DFT results

Crystal; Method; First product's Hirshfeld charge on niobium [e]; new C–Br bond length in the second product [Å]; Mayer bond order of the new C-Br bond in the second product; Hirshfeld charge of the carbon atom in the second product [e]
NbBr₄ + CH₃Br abstraction channel of the gas-phase NbBr₅ + CH₃ reaction; ωB97X-D3(BJ); 0.55; 1.93; 1.00; -0.10